Simulation summary

* beta-NaS: PBE+D3(BJ) relative energy vs. the P-62m polymorph -9.63 meV per atom
* cotunnite-type BaI2: revPBE (remark: doubtful: it includes the strain energy of another functional's geometry) relative energy vs. the P-62m polymorph -7.07 meV per atom
* RbO (space group F-43m): MACE-MPA-0 (machine-learned potential) relative energy vs. the P-62m polymorph 428.1 meV per atom